{"compound": "the reaction HCHO* → CH2* + O* on Si-terminated C54-TiSi2(111)", "method": "harmonic transition-state theory on rev-vdW-DF2", "remark": "this method missed its lab check on barriers", "log10 of the forward rate constant in s⁻¹ (200 °C)": 7.2, "log10 of the forward rate constant in s⁻¹ (300 °C)": 8.3, "log10 of the forward rate constant in s⁻¹ (400 °C)": 9.1, "log10 of the backward rate constant in s⁻¹ (300 °C, per site at unit coverages)": -1.3, "log10 of the reaction probability per collision from the gas (300 °C)": 0.0}
{"compound": "B-diniobium pentoxide", "system": "substitutional germanium impurity at the niobium site, with the pure elements as reservoirs", "method": "r²SCAN with HSE06 band edges", "remark": "not checked against measurements", "formation energy with Fermi level in mid gap [eV]": 5.61, "most stable charge with Fermi level in mid gap [e]": -1}
{"compound": "alpha-gallium mononitride", "system": "pair made of a substitutional oxygen impurity at the nitrogen site and a gallium monovacancy, charge -2, Cs symmetry, local vibrational mode: the only one, in a phonon gap", "method": "RPBE at r²SCAN's lattice", "remark": "its lab check passed, but had no case like this", "harmonic wavenumber [cm-1]": 351}
{"compound": "HfO2:(Y,Ta) in the polar Pca2₁ phase, on 12.5% and 12.5% of cation sites respectively", "system": "stress-free, one quasi-random Hf24Y4Ta4O64 cell, single domain, axis 1 the long one and 3 along the polarization as counted from fluorite", "method": "DFT-LDA", "remark": "not checked against measurements", "elastic constant C44 [GPa]": 91, "elastic constant C55 [GPa]": 94, "elastic constant C66 [GPa]": 136}
{"compound": "monoclinic ZrO2", "space_group": "P21/c", "system": "interstitial C, charge +1, spin 1/2, about C1 symmetry", "method": "PBEsol on HSE06 geometries", "remark": "this charge is never the stable one", "net spin on all the C atoms [electrons]": 0.49, "net spin on all the O atoms [electrons]": 0.32, "net spin on all the Zr atoms [electrons]": 0.19}
{"compound": "amorphous InGaZnO_x (In/Ga/Zn molar ratio 1/3/2)", "system": "O atom (bonded to 1 In, 1 Ga and 2 Zn; 2.60 Å from the defect) at an O vacancy holding two H (charge +2; as one H on metal and a hydroxyl; the missing O was bonded to 1 Ga and 3 Zn; nearest metals Ga at 1.7 Å, Zn at 2.1 Å, Zn at 2.2 Å, Zn at 2.7 Å and Ga at 3.0 Å)", "method": "LAK on r²SCAN geometries", "remark": "such values missed their lab check; a learned potential made the glass; includes a lasting rearrangement of the glass", "quadrupole coupling C_Q of ¹⁷O [MHz]": -3.62}
{"compound": "reaction HfF4(AsH3)(g) + e⁻ → HfF3(AsH3)⁺(g) + F(g) + 2e⁻", "method": "ωB97M-V//ωB97X-D3(BJ)", "remark": "not checked against measurements", "thermochemical threshold energy at 0 K [eV]": 13.09}
{"compound": "LaMg2Ni intermetallic", "space_group": "Cmcm, no. 63", "system": "r2SCAN structure, axes a < c < b", "method": "HSE06 hybrid DFT", "ballistic conductance per area (across the (111) plane) [×10¹⁵ S/m²]": 0.441}
{"compound": "reaction Ru(Me-amd)2(CO)2(g) + 4 NH3(g) → Ru(s) + 8 HCN(g) + 2 CO(g) + 11 H2(g)", "system": "Me-amd: N,N'-dimethylacetamidinate", "method": "RPBE//rev-vdW-DF2", "remark": "this method missed its lab check, putting depositions too far uphill", "electronic reaction energy [eV]": 15.80, "reaction free energy with each gas at 1 bar (200 °C) [eV]": 2.49, "reaction free energy with each gas at 1 bar (300 °C) [eV]": 0.33, "reaction free energy with each gas at 1 bar (400 °C) [eV]": -1.86}
{"compound": "SiH2Cl* on Si-terminated TiSi(210) (cell axes b < c < a)", "method": "RPBE//rev-vdW-DF2", "remark": "the same calculation in rev-vdW-DF2 missed its lab check", "formation energy (against SiH4(g), HCl(g) and H2(g)) [eV]": -1.09}
{"compound": "the gas-phase dissociative electron attachment e⁻ + HfCpBr2 → HfBr2⁻ + Cp", "method": "r²SCAN-D4//ωB97X-D3(BJ)", "remark": "not checked against measurements", "thermochemical threshold energy at 0 K [eV]": 3.42}
{"compound": "SiH2Cl2 on a fluorinated rutile SnO2(110) slab with 4.7 terminal and 4.7 bridging F per square nanometre", "system": "coverage 0.78 per nm², intact", "method": "r²SCAN+rVV10", "remark": "not checked against measurements; depends on the slab's thickness; at best metastable, as a reacted form is lower in r2SCAN+rVV10", "adsorption energy (negative if bound) [eV]": -0.37}
{"compound": "CF3CH2CH3(g) dissociating to CF3CH2(g) and CH3(g)", "system": "parent molecule: 1,1,1-trifluoropropane", "method": "B2GP-PLYP-D3(BJ)//ωB97X-D3(BJ)", "remark": "not checked against measurements", "bond dissociation energy at 0 K [eV]": 3.88}
{"compound": "an isolated pair of neutral O and Hf atoms", "system": "lowest electronic state found", "method": "scalar-relativistic r²SCAN", "highest occupied orbital energy (0.2 Å apart) [eV]": -6.07, "highest occupied orbital energy (0.25 Å apart) [eV]": -5.94, "highest occupied orbital energy (0.3 Å apart) [eV]": -4.74, "highest occupied orbital energy (0.35 Å apart) [eV]": -3.26, "highest occupied orbital energy (0.4 Å apart) [eV]": -3.87, "highest occupied orbital energy (0.45 Å apart) [eV]": -3.83}
{"compound": "MgO", "space_group": "Fm-3m", "system": "vacancy of Mg, charge +2, spin 2, about D4h symmetry, nucleus: O with 6 Mg at 2.08 to 2.14 Å, 2.94 Å from the atom with the most spin, mean of 8 alike", "method": "HSE06 hybrid DFT", "remark": "HSE06, which gave the structure, may spread the hole too far", "isotropic ¹⁷O hyperfine coupling a [MHz]": -0.52, "axial ¹⁷O hyperfine coupling b (A∥ = a + 2b) [MHz]": -1.35, "quadrupole coupling eQVzz/h of ¹⁷O [MHz]": -0.73, "field-gradient asymmetry η": 0.53, "net spin on the atom (in its Voronoi cell) [electrons]": 0.029, "net p spin on the atom (in its PAW sphere) [electrons]": 0.027}
{"compound": "gas-phase dissociative electron attachment e⁻ + MgMe(OH) → Mg(OH)⁻ + CH3", "method": "r²SCAN-D4//ωB97X-D3(BJ)", "remark": "not checked against measurements", "thermochemical threshold energy at 0 K [eV]": 1.45}
{"compound": "one Al atom on suspended single-layer 1T-SnS2 with a closest-spaced pair of V_S, one per face", "method": "rev-vdW-DF2 on r²SCAN+rVV10 geometries", "remark": "the same calculation in r2SCAN+rVV10 missed its lab check", "binding energy (at its deepest site, against the free atom, positive if bound) [eV]": 3.61, "energy relative to the free atom (at the transition state for passing through) [eV]": -1.79, "energy relative to an adatom on the pristine sheet (at its deepest site) [eV]": 0.06, "energy relative to an adatom on the pristine sheet (at the transition state for passing through) [eV]": 1.88}
{"compound": "(0001) slab in vacuum with 6 cation layers cleaved from bulk wurtzite AlN (space group P6_3mc)", "system": "2×2 cell, with 2 × (OH⁻ added on the positive face and H⁺ added on the negative face) per 33 Å² cell", "method": "r²SCAN+rVV10", "remark": "not checked against measurements", "mean bond length of N bound to 4 cations (at the polarization's positive face) [Å]": 1.93, "mean Bader charge of N bound to 4 cations (at the polarization's positive face) [e]": -2.40, "mean bond length of NH2 bound to 2 cations (at the polarization's positive face) [Å]": 2.05, "mean Bader charge of NH2 bound to 2 cations (at the polarization's positive face) [e]": -0.85, "mean bond length of O bound to 3 cations (at the polarization's positive face) [Å]": 1.92, "mean Bader charge of O bound to 3 cations (at the polarization's positive face) [e]": -1.68}
{"compound": "isolated system of one neutral tungsten atom and one neutral mercury atom", "system": "lowest electronic state found, classical scattering by the repulsive part of the potential, W striking Hg at rest, by laboratory energy", "method": "scalar-relativistic r²SCAN", "remark": "not checked against measurements", "nuclear stopping cross section (at 192 eV) [eV Å²]": 551, "nuclear stopping cross section (at 575 eV) [eV Å²]": 1080, "nuclear stopping cross section (at 1916 eV) [eV Å²]": 2150, "nuclear stopping cross section (at 5749 eV) [eV Å²]": 3790}
{"compound": "amorphous In-Ga mixed oxide with a molar In-to-Ga ratio of 3:1", "system": "O atom (bonded to 4 In at 2.11 to 2.28 Å), defect-free, quenched sample 4", "method": "LAK on r²SCAN geometries", "remark": "such values missed their lab check; a learned potential made the glass", "quadrupole coupling C_Q of ¹⁷O [MHz]": -1.79}
{"compound": "Cu2O", "space_group": "Pn-3m", "system": "vacancy of O, in its lowest form at each charge", "method": "r2SCAN meta-GGA", "remark": "not checked against measurements", "relaxation volume (charge 0) [Å³]": -19.5, "slope of the formation energy with tensile biaxial strain in the (001) plane (charge 0) [meV/%]": 39, "slope of the formation energy with tensile strain under uniaxial stress along [110] (charge 0) [meV/%]": 8}
{"compound": "vacant O site near the boundary between non-crystalline SiO2 and non-crystalline InGaZnO4 (model 2)", "system": "3.2 Å into the amorphous InGaZnO4 from interface 1", "method": "TASK", "remark": "one site in one model; a metastable level in HSE06; the glass itself may hold the carrier; a nearby site is lower; a lower state of another sort isn't counted; a lower structure may be missing; the same calculation in HSE06 missed its lab check", "transition level above valence band of amorphous InGaZnO4 (+2/+1) [eV]": 1.82}
{"compound": "pristine (100) surface of TiN", "system": "tricarbonyl(trimethylenemethane)ruthenium adsorbed on a full inhibitor layer of pyrrole (bound by pyrrole → C4H4N* + ½ H2; 3.9 per nm²), less one molecule per cell,, 1.78 nm² cell", "method": "optB88-vdW//r²SCAN+rVV10", "remark": "not checked against measurements; the inhibitors move aside, over an unknown barrier", "molecular adsorption energy (negative if bound) [eV]": -1.19}
{"compound": "hafnium–oxygen bond rupture by the combined action of HF and H3O⁺ in water for the Hf(OH)3–OSi(OH)3 cluster representing hafnium silicate", "system": "3 further explicit waters, etchant at 1 mol/L, its parts already together, a path on which the metal first binds the new group", "method": "r²SCAN-D4/SMD//B3LYP-D4", "remark": "this method missed its lab check; the change with temperature is unreliable; the metal has fewer neighbors than in many solids, so may react far more easily than its film; the metal may hold too few waters; ωB97M-V's barriers on metals are below measured ones; forms with a further bridge, which can be much lower, were left out", "log10 of the Eyring rate per bond in s⁻¹ (80 °C, 1 mol/L of preassociated etchant)": 3.6}